* splitting of an adsorbed SiHSiH molecule into 2 SiH adspecies on Ru(10-15): harmonic transition-state theory on RPBE//rev-vdW-DF2 (remark: an adsorbate has partly split) base-10 logarithm of the forward reaction rate constant in s⁻¹ at 200 °C 3.9, base-10 logarithm of the forward reaction rate constant in s⁻¹ at 300 °C 5.5, base-10 logarithm of the forward reaction rate constant in s⁻¹ at 400 °C 6.6
* step in which adsorbed AlCl3 and adsorbed CoCl2 react to give adsorbed AlCl4 and adsorbed CoCl on Al/Co-terminated CoAl(110): harmonic transition-state theory on RPBE//rev-vdW-DF2 (remark: may include the slab's own magnetism; only an estimate, as no saddle converged) log10 of the forward rate constant in s⁻¹ at 200 °C, per site at unit coverages 0.8, log10 of the forward rate constant in s⁻¹ at 300 °C, per site at unit coverages 2.8, log10 of the forward rate constant in s⁻¹ at 400 °C, per site at unit coverages 4.2
* the reaction SiBrN(CH3)2* → N(CH3)2* + SiBr* on Si-terminated tetragonal MoSi2(112): harmonic transition-state theory on rev-vdW-DF2 (remark: this method missed its lab check on barriers) base-10 logarithm of the forward reaction rate constant in s⁻¹ at 200 °C 12.3, base-10 logarithm of the forward reaction rate constant in s⁻¹ at 300 °C 12.4, base-10 logarithm of the forward reaction rate constant in s⁻¹ at 400 °C 12.5
* RuH2_ads → RuH_ads + H_ads on aluminum-terminated RuAl(100): harmonic transition-state theory on rev-vdW-DF2 (remark: this method missed its lab check on barriers) base-10 logarithm of the forward reaction rate constant in s⁻¹ at 200 °C 2.7, base-10 logarithm of the forward reaction rate constant in s⁻¹ at 300 °C 4.7, base-10 logarithm of the forward reaction rate constant in s⁻¹ at 400 °C 6.1, log10(k_rev/s⁻¹) at 300 °C, per site at unit coverages 10.8
* elementary step SiHOH* + * → SiOH* + H* on Mo(111): harmonic transition-state theory on optB88-vdW//rev-vdW-DF2 (remark: the same calculation in rev-vdW-DF2 missed its lab check on barriers) base-10 logarithm of the forward reaction rate constant in s⁻¹ at 200 °C 11.8, base-10 logarithm of the forward reaction rate constant in s⁻¹ at 300 °C 12.0, base-10 logarithm of the forward reaction rate constant in s⁻¹ at 400 °C 12.2, log10(k_rev/s⁻¹) at 300 °C, per site at unit coverages 9.3
* the reaction CCHCHCHC* → CHCHCHC* + C* on Al-terminated γ-TiAl(110): harmonic transition-state theory on r²SCAN+rVV10//rev-vdW-DF2 (remark: the same calculation in rev-vdW-DF2 missed its lab check on barriers; the slab's lower magnetic state isn't used) base-10 logarithm of the forward reaction rate constant in s⁻¹ at 200 °C -5.5, base-10 logarithm of the forward reaction rate constant in s⁻¹ at 300 °C -2.4, base-10 logarithm of the forward reaction rate constant in s⁻¹ at 400 °C -0.2, log10(k_rev/s⁻¹) at 300 °C, per site at unit coverages -1.5
* the reaction Al(hfac)(CH3)2* → Al(CH3)2* + hfac* on Rh(111), hfac: hexafluoroacetylacetonate: harmonic transition-state theory on optB88-vdW//rev-vdW-DF2 (remark: the same calculation in rev-vdW-DF2 missed its lab check on barriers; a bond is so stretched that an adsorbate may be little more than its pieces; DFT didn't follow the whole path) base-10 logarithm of the forward reaction rate constant in s⁻¹ at 200 °C 2.7, base-10 logarithm of the forward reaction rate constant in s⁻¹ at 300 °C 4.7, base-10 logarithm of the forward reaction rate constant in s⁻¹ at 400 °C 6.1
* surface reaction O3* → O2* + O* on the (111) face of iridium at an initial methylcyclopentadienyl (MeCp) coverage of 1.2 nm⁻², supercell area of 1.61 nm²: harmonic transition-state theory on rev-vdW-DF2 (remark: this method missed its lab check on clean surfaces' barriers; an adsorbed state may be short-lived; it may split as it lands; no saddle, as the path falls straight to the products) base-10 logarithm of the forward reaction rate constant in s⁻¹ at 200 °C 12.5, base-10 logarithm of the forward reaction rate constant in s⁻¹ at 300 °C 12.5, base-10 logarithm of the forward reaction rate constant in s⁻¹ at 400 °C 12.4
* CH3N(CH)CH3(ads) → CH3N(CH)CH2(ads) + H(ads) on Ni-terminated δ-Ni2Si(100) (axes b < a < c): harmonic transition-state theory on RPBE//rev-vdW-DF2 base-10 logarithm of the forward reaction rate constant in s⁻¹ at 200 °C 3.6, base-10 logarithm of the forward reaction rate constant in s⁻¹ at 300 °C 5.0, base-10 logarithm of the forward reaction rate constant in s⁻¹ at 400 °C 6.1, log10(k_rev/s⁻¹) at 300 °C, per site at unit coverages 8.4
* reaction Ti(CH3CH(CH3)O)(CH3C(CH3)O)* → Ti(CH3CH(CH3)O)* + CH3C(CH3)O* on Si/Ti-terminated C54-TiSi2(131) (axes a < b < c): harmonic transition-state theory on r²SCAN+rVV10//rev-vdW-DF2 (remark: the same calculation in rev-vdW-DF2 missed its lab check on barriers; the saddle has no imaginary mode on a rigid slab; the barrier may be too low, as DFT didn't follow the whole path) base-10 logarithm of the forward reaction rate constant in s⁻¹ at 200 °C -7.6, base-10 logarithm of the forward reaction rate constant in s⁻¹ at 300 °C -3.8, base-10 logarithm of the forward reaction rate constant in s⁻¹ at 400 °C -1.1, log10(k_rev/s⁻¹) at 300 °C, per site at unit coverages 6.6
* reaction Al(EtCp)(CH3)* → Al(CH3)* + (EtCp)* on Al/Ir-terminated IrAl(110): harmonic transition-state theory on RPBE//rev-vdW-DF2 base-10 logarithm of the forward reaction rate constant in s⁻¹ at 200 °C 9.8, base-10 logarithm of the forward reaction rate constant in s⁻¹ at 300 °C 10.4, base-10 logarithm of the forward reaction rate constant in s⁻¹ at 400 °C 10.8, log10(k_rev/s⁻¹) at 300 °C, per site at unit coverages 7.7
* the reaction AlHI2* → AlI2* + H* on Cu(111): harmonic transition-state theory on optB88-vdW//rev-vdW-DF2 (remark: the same calculation in rev-vdW-DF2 missed its lab check on barriers) base-10 logarithm of the forward reaction rate constant in s⁻¹ at 200 °C 10.1, base-10 logarithm of the forward reaction rate constant in s⁻¹ at 300 °C 10.6, base-10 logarithm of the forward reaction rate constant in s⁻¹ at 400 °C 10.9, log10(k_rev/s⁻¹) at 300 °C, per site at unit coverages 12.0, log10 of the probability of reaction per surface impingement from the gas at 300 °C 0.0
* dissociation of Al(acac)(CH3)2* into Al(CH3)2* and acac* on Al/Rh-terminated RhAl(110), acac: acetylacetonate: harmonic transition-state theory on rev-vdW-DF2 (remark: this method missed its lab check on barriers; only an estimate, as no saddle converged) base-10 logarithm of the forward reaction rate constant in s⁻¹ at 200 °C 2.8, base-10 logarithm of the forward reaction rate constant in s⁻¹ at 300 °C 5.0, base-10 logarithm of the forward reaction rate constant in s⁻¹ at 400 °C 6.6, log10(k_rev/s⁻¹) at 300 °C, per site at unit coverages 9.6, log10 of the probability of reaction per surface impingement from the gas at 300 °C -2.8
* SiF2N(CH3)2(ads) → N(CH3)2(ads) + SiF2(ads) on CoSi2(111) with Si termination: harmonic transition-state theory on r²SCAN+rVV10//rev-vdW-DF2 (remark: the same calculation in rev-vdW-DF2 missed its lab check on barriers) base-10 logarithm of the forward reaction rate constant in s⁻¹ at 200 °C 3.3, base-10 logarithm of the forward reaction rate constant in s⁻¹ at 300 °C 5.0, base-10 logarithm of the forward reaction rate constant in s⁻¹ at 400 °C 6.3, log10(k_rev/s⁻¹) at 300 °C, per site at unit coverages 9.2
* reaction Ru(acac)2* → Ru(CH3C(O)CC(CH3)O)(acac)* + H* on Ru/Si-terminated CsCl-type RuSi(110), acac: acetylacetonate: harmonic transition-state theory on RPBE//rev-vdW-DF2 base-10 logarithm of the forward reaction rate constant in s⁻¹ at 200 °C -8.5, base-10 logarithm of the forward reaction rate constant in s⁻¹ at 300 °C -4.8, base-10 logarithm of the forward reaction rate constant in s⁻¹ at 400 °C -2.2, log10(k_rev/s⁻¹) at 300 °C, per site at unit coverages -0.5
* the reaction C2H5* → C2H4* + H* on Si-terminated TaSi2(10-12): harmonic transition-state theory on r²SCAN+rVV10//rev-vdW-DF2 (remark: the same calculation in rev-vdW-DF2 missed its lab check on barriers) base-10 logarithm of the forward reaction rate constant in s⁻¹ at 200 °C 1.4, base-10 logarithm of the forward reaction rate constant in s⁻¹ at 300 °C 3.3, base-10 logarithm of the forward reaction rate constant in s⁻¹ at 400 °C 4.7, log10(k_rev/s⁻¹) at 300 °C, per site at unit coverages 5.3
* breakdown of surface-bound Al(C2H5)3 to adsorbed Al(C2H5)2 and C2H5 fragments on Al-terminated θ-CuAl2(001) already covered by 2.2 × 10¹⁴ acac ligands/cm², 1.83 nm² cell, acac: acetylacetonate: harmonic transition-state theory on r²SCAN+rVV10//rev-vdW-DF2 (remark: the same calculation in rev-vdW-DF2 missed its lab check on clean surfaces' barriers; the surface itself rearranges; the layer rearranges into a higher form than its reference, and a lower one may exist; the layer has a lower arrangement that the search missed; only an estimate, as no saddle converged; may be too fast, as any rise to the separated fragments isn't counted) base-10 logarithm of the forward reaction rate constant in s⁻¹ at 200 °C 6.3, base-10 logarithm of the forward reaction rate constant in s⁻¹ at 300 °C 7.2, base-10 logarithm of the forward reaction rate constant in s⁻¹ at 400 °C 7.8
* surface reaction NH3* + I* → NH2* + HI* on the Si-terminated NbSi2(10-12) surface: harmonic transition-state theory on optB88-vdW//rev-vdW-DF2 (remark: the same calculation in rev-vdW-DF2 missed its lab check on barriers) log10 of the forward rate constant in s⁻¹ at 200 °C, per site at unit coverages -0.2, log10 of the forward rate constant in s⁻¹ at 300 °C, per site at unit coverages 2.0, log10 of the forward rate constant in s⁻¹ at 400 °C, per site at unit coverages 3.6, log10(k_rev/s⁻¹) at 300 °C, per site at unit coverages 8.8
* the reaction TiNF* → TiN* + F* on N/Ti-terminated TiN(100): harmonic transition-state theory on rev-vdW-DF2 (remark: this method missed its lab check on barriers) base-10 logarithm of the forward reaction rate constant in s⁻¹ at 200 °C -5.7, base-10 logarithm of the forward reaction rate constant in s⁻¹ at 300 °C -2.5, base-10 logarithm of the forward reaction rate constant in s⁻¹ at 400 °C -0.3, log10(k_rev/s⁻¹) at 300 °C, per site at unit coverages 6.0
* the reaction CH3CCN(CH3)CH3* → N(CH3)2* + CH3CC* on Al/Ni-terminated NiAl(110): harmonic transition-state theory on optB88-vdW//rev-vdW-DF2 (remark: the same calculation in rev-vdW-DF2 missed its lab check on barriers) base-10 logarithm of the forward reaction rate constant in s⁻¹ at 200 °C 8.9, base-10 logarithm of the forward reaction rate constant in s⁻¹ at 300 °C 9.8, base-10 logarithm of the forward reaction rate constant in s⁻¹ at 400 °C 10.4, log10(k_rev/s⁻¹) at 300 °C, per site at unit coverages 8.2, log10 of the probability of reaction per surface impingement from the gas at 300 °C 0.0
* the reaction AlH(CH3)2F* → Al(CH3)2F* + H* on Al-terminated Al3Ta(110): harmonic transition-state theory on r²SCAN+rVV10//rev-vdW-DF2 (remark: the same calculation in rev-vdW-DF2 missed its lab check on barriers; an earlier saddle may be higher; no saddle was found on the path) base-10 logarithm of the forward reaction rate constant in s⁻¹ at 200 °C 11.0, base-10 logarithm of the forward reaction rate constant in s⁻¹ at 300 °C 11.2, base-10 logarithm of the forward reaction rate constant in s⁻¹ at 400 °C 11.3
* CHNH2* → NH2* + CH* on Al/Sc-terminated Al3Sc(111): harmonic transition-state theory on optB88-vdW//rev-vdW-DF2 (remark: the same calculation in rev-vdW-DF2 missed its lab check on barriers) base-10 logarithm of the forward reaction rate constant in s⁻¹ at 200 °C 4.0, base-10 logarithm of the forward reaction rate constant in s⁻¹ at 300 °C 5.7, base-10 logarithm of the forward reaction rate constant in s⁻¹ at 400 °C 7.0, log10(k_rev/s⁻¹) at 300 °C, per site at unit coverages 0.1
* reaction SiH* → H* + Si* on Si-terminated Mo5Si3(110): harmonic transition-state theory on optB88-vdW//rev-vdW-DF2 (remark: the same calculation in rev-vdW-DF2 missed its lab check on barriers) base-10 logarithm of the forward reaction rate constant in s⁻¹ at 200 °C 9.7, base-10 logarithm of the forward reaction rate constant in s⁻¹ at 300 °C 10.3, base-10 logarithm of the forward reaction rate constant in s⁻¹ at 400 °C 10.7, log10(k_rev/s⁻¹) at 300 °C, per site at unit coverages 10.9
* elementary step BHBr* + * → BH* + Br* on W(110): harmonic transition-state theory on RPBE//rev-vdW-DF2 base-10 logarithm of the forward reaction rate constant in s⁻¹ at 200 °C 9.3, base-10 logarithm of the forward reaction rate constant in s⁻¹ at 300 °C 9.9, base-10 logarithm of the forward reaction rate constant in s⁻¹ at 400 °C 10.3, log10(k_rev/s⁻¹) at 300 °C, per site at unit coverages 2.9